Computed values

* corundum (Al₂O₃), aluminum-site germanium adjacent to oxygen-site chlorine, charge -2, atom: Cl with 3 Al at 2.11 to 2.22 Å, 1 Ge at 2.65 Å and 3 O at 2.71 to 2.73 Å, part of the defect: r2SCAN ΔSCF (remark: such values missed their lab check, which had only other elements) core-level Cl 2p binding-energy shift (relative to Cl on O's site at charge +1) -2.21 eV, initial-state part of the Cl 2p shift (relative to Cl on O's site at charge +1) -2.02 eV, final-state (screening) part of the Cl 2p shift (relative to Cl on O's site at charge +1) -0.19 eV